Crystal & Symmetry & Case & Theory & Lowest q = 0 optical phonon frequency ν$_{opt}$ (minus sign if imaginary) [cm^-1] \\
\hline
OsGe & P213 & on the lattice of OsSi & DFT-LDA & 102.6 \\